Simulation summary

Si (Fd-3m, No. 227), in tension along [111], other stresses relaxed / HSE06 on r²SCAN geometries (remark: on a coarse k-mesh that may miss the band edges) / Eg at the highest stress reached with r2SCAN 0.00 eV
AlN (P6_3mc, No. 186), ordered P-for-N substitution (1 per 8 N sites), wurtzite structure, neutral Al8N7P cell of symmetry P3m1, in shear on (10-10) along [-12-10], other stresses relaxed / DFT (r2SCAN) (remark: on a k-mesh that may miss the band edges) / theoretical band gap at 17.5% shear strain (highest occupied to lowest unoccupied level, zero if the dopant adds carriers) 2.27 eV / theoretical band gap at 21% shear strain (highest occupied to lowest unoccupied level, zero if the dopant adds carriers) 2.51 eV